Simulation summary

compound; space group; system; functional; remark; quadrupolar coupling constant of ruthenium-101 [MHz]
α-Al2O3; No. 167; Ru_Al, charge 0, spin 1/2, about C3 symmetry, nucleus: Ru with 6 O at 2.00 to 2.03 Å, part of the defect and with the most spin; PBEsol on HSE06 geometries; not checked against measurements; 213